Computed values

formula  symmetry  theory  remark  result
C$_6$H$_{22}$N$_2$O$_6$P$_2$  P2$_1$/c  r²SCAN+rVV10  -  2p-projected electron count per C site in the occupied bands 3.1; centre of gravity of the occupied C 2p states with respect to the top of the valence band -3.58 eV; 1s-projected electron count per H site in the occupied bands 0.7; centre of gravity of the occupied H 1s states with respect to the top of the valence band -4.54 eV; 3p-projected electron count per P site in the occupied bands 1.5; centre of gravity of the occupied P 3p states with respect to the top of the valence band -4.76 eV
Tl2S3  Cmc21  r²SCAN+rVV10 shifted to the HSE06 gap  -  refractive index n (λ → ∞) 2.85; high-frequency dielectric constant ε$_∞$ 8.15; n at 589 nm 3.30; long-wavelength birefringence 0.190; optical birefringence at 589 nm 0.327; direct absorption onset at α = 1 μm⁻¹ 1.64 eV
Lu$_2$Ni$_2$In  P4/mbm  DFT-r2SCAN  -  real part of the dielectric function at 633 nm -3.3; ε$_2$ at 633 nm 17
K$_2$CrPu$_3$O$_{12}$  C2/m  DFT-r2SCAN  -  nearest-neighbour Pu–O distance 1.90 Å; nearest-neighbour Cr–O distance 1.91 Å; nearest-neighbour K–O distance 2.82 Å
SrMgAl  Imm2  DFT-r2SCAN  -  Drude plasma energy ħΩ_p 3.11 eV; r.m.s. Fermi speed 4.93 ×10⁵ m/s; ρ·λ 26.5 ×10⁻¹⁶ Ω m²; ħω_p,min 2.65 eV; maximum plasma frequency 3.63 eV; ρλ product along the best axis 21.6 ×10⁻¹⁶ Ω m²
SmFeC$_2$  Amm2  DFT-r2SCAN  metallic, and in good metals electrons carry most of the heat  Pugh's ductility index (B/G) 1.59; compressional wave velocity 6.10 km s⁻¹; shear wave velocity 3.56 km s⁻¹; average sound speed v$_{avg}$ 3.95 km s⁻¹; Debye temperature 499 K; κ$_{ph}$,min 1.3 W/(m K)
Nb$_3$Se$_3$S  P6$_3$/m  DFT-r2SCAN  -  Drude plasma energy ħΩ_p 1.82 eV; r.m.s. Fermi speed 2.42 ×10⁵ m/s; ρ·λ 45.9 ×10⁻¹⁶ Ω m²; ħω_p,min 0.84 eV; maximum plasma frequency 2.92 eV; ρλ product along the best axis 20.0 ×10⁻¹⁶ Ω m²
Au8Zn3  C2/m  DFT-r2SCAN  -  ε″ (interband, 3 eV) 7.4; ε″ (interband, 5 eV) 4.5